Calculated properties

r2SCAN meta-GGA run on Cs2Pd(SO4)2 (space group P-1) finished: mean Bader charge (Cs) = 0.92 e, mean Bader charge (Pd) = 0.99 e, mean Bader charge (S) = 4.03 e, mean Bader charge (O) = -1.36 e
r2SCAN meta-GGA run on orthorhombic Sc11Mg13 (space group Cmmm) finished: mean Bader charge (Sc) = 0.88 e, mean Bader charge (Mg) = -0.75 e
r2SCAN meta-GGA run on orthorhombic Ba4AlSbO8 (space group Cmmm) finished: mean Bader charge (Ba) = 1.54 e, mean Bader charge (Al) = 2.58 e, mean Bader charge (Sb) = 2.98 e, mean Bader charge (O) = -1.47 e
r2SCAN meta-GGA run on CaGa2SiO6 (space group C2/c) finished: mean Bader charge (Ca) = 1.65 e, mean Bader charge (Ga) = 1.97 e, mean Bader charge (Si) = 3.33 e, mean Bader charge (O) = -1.49 e
r2SCAN+rVV10 run on C22H28Br2N4O2PtS2 (space group P-1) finished: mean Bader charge (N) = -1.31 e, mean Bader charge (H) = 0.11 e, mean Bader charge (Pt) = 0.30 e, mean Bader charge (C) = 0.23 e, mean Bader charge (O) = -1.21 e, mean Bader charge (S) = 0.11 e
r2SCAN meta-GGA run on hexagonal Nb4C2BiAs (space group P-6m2) finished: mean Bader charge (Nb) = 1.40 e, mean Bader charge (C) = -1.88 e, mean Bader charge (Bi) = -0.68 e, mean Bader charge (As) = -1.14 e
r2SCAN+rVV10 run on monoclinic C12H10N2 (space group Pc) finished: mean Bader charge (C) = 0.16 e, mean Bader charge (H) = 0.06 e, mean Bader charge (N) = -1.29 e
r2SCAN meta-GGA run on monoclinic Li2CrS3 (space group C2/c) finished: mean Bader charge (Li) = 0.90 e, mean Bader charge (Cr) = 1.44 e, mean Bader charge (S) = -1.08 e
r2SCAN+U run on Ba4Mn3CmO12 (space group C2/m) finished: mean Bader charge (Ba) = 1.61 e, mean Bader charge (Mn) = 1.95 e, mean Bader charge (Cm) = 2.27 e, mean Bader charge (O) = -1.22 e
r2SCAN+rVV10 run on monoclinic C10H4Br4N2 (space group Cc) finished: mean Bader charge (C) = 0.24 e, mean Bader charge (H) = 0.11 e, mean Bader charge (N) = -1.31 e, mean Bader charge (Br) = -0.06 e
r2SCAN+U run on tetragonal Tl2FeCrF6 (space group I4/mmm) finished: mean Bader charge (Tl) = 0.88 e, mean Bader charge (Fe) = 1.59 e, mean Bader charge (Cr) = 1.59 e, mean Bader charge (F) = -0.82 e
r2SCAN meta-GGA run on Ca5NpN5 (space group C2/m) finished: mean Bader charge (Ca) = 1.39 e, mean Bader charge (Np) = 2.25 e, mean Bader charge (N) = -1.74 e
r2SCAN meta-GGA run on tetragonal Sc3RuCu2 (space group P4/mmm) finished: mean Bader charge (Sc) = 1.49 e, mean Bader charge (Ru) = -1.76 e, mean Bader charge (Cu) = -1.35 e
r2SCAN+U run on monoclinic CsCrAs2O7 (space group P21/c) finished: mean Bader charge (Cs) = 0.90 e, mean Bader charge (Cr) = 2.00 e, mean Bader charge (As) = 2.84 e, mean Bader charge (O) = -1.23 e
r2SCAN+rVV10 run on monoclinic Tl6I5Br (space group C2/m) finished: mean Bader charge (Tl) = 0.60 e, mean Bader charge (I) = -0.59 e, mean Bader charge (Br) = -0.67 e
r2SCAN+rVV10 run on RbKB2Br8 (space group R-3) finished: mean Bader charge (Rb) = 0.87 e, mean Bader charge (K) = 0.87 e, mean Bader charge (B) = 1.53 e, mean Bader charge (Br) = -0.60 e
r2SCAN meta-GGA run on tetragonal Ba2Pt4In3Sb (space group P-4m2) finished: mean Bader charge (Ba) = 1.33 e, mean Bader charge (Pt) = -1.15 e, mean Bader charge (In) = 0.57 e, mean Bader charge (Sb) = 0.22 e
r2SCAN meta-GGA run on tetragonal Ca2RuPt3Si4 (space group P-4m2) finished: mean Bader charge (Ca) = 1.43 e, mean Bader charge (Ru) = -0.76 e, mean Bader charge (Pt) = -1.88 e, mean Bader charge (Si) = 0.89 e
r2SCAN meta-GGA run on rhombohedral Rb2HgZr3O8 (space group R3m) finished: mean Bader charge (Rb) = 0.87 e, mean Bader charge (Hg) = 0.96 e, mean Bader charge (Zr) = 2.63 e, mean Bader charge (O) = -1.32 e
r2SCAN+rVV10 run on monoclinic Sn5Te7 (space group C2/m) finished: mean Bader charge (Sn) = 0.75 e, mean Bader charge (Te) = -0.54 e
r2SCAN+rVV10 run on Al2GeBr8 (space group C2/m) finished: mean Bader charge (Al) = 2.36 e, mean Bader charge (Ge) = 1.02 e, mean Bader charge (Br) = -0.72 e
r2SCAN meta-GGA run on monoclinic Ti4Mo2Au3C3 (space group C2/c) finished: mean Bader charge (Ti) = 1.60 e, mean Bader charge (Mo) = 1.03 e, mean Bader charge (Au) = -1.00 e, mean Bader charge (C) = -1.82 e
r2SCAN meta-GGA run on monoclinic sodium calcium sulfate (space group C2/c) finished: mean Bader charge (Na) = 0.91 e, mean Bader charge (Ca) = 1.69 e, mean Bader charge (S) = 4.08 e, mean Bader charge (O) = -1.46 e
r2SCAN+rVV10 run on C4H14F2N2O10P2U2 (space group P-1) finished: mean Bader charge (F) = -0.77 e